DFT results

formula	symmetry	case	theory	remark	result
Ga8N2AsP3Sb2	C2	-	r²SCAN	-	strong-absorption onset (α = 10 μm⁻¹) 2.073 eV; spectral reflectance at 589 nm 39.78 %; refractive index at 589 nm 4.345; absorption index k at 589 nm 0.542; refractive index at 193 nm 1.687; absorption index k at 193 nm 2.628
NbGaBa2O6	P4/mmm	-2.4% uniaxial strain along [100], other dimensions held	GGA-PBEsol	doubtful	me* 0.41 m₀
PtRuTa2	Cmmm	+1.6% uniaxial strain along [001]	LDA	-	density of electronic states g(E) within roughly 0.2 eV on either side of the Fermi level 0.549 states/eV per atom
CsRbBi3	Fmmm	on the lattice of CsKBi3	MVS	-	computed VBM–CBM gap 0.00 eV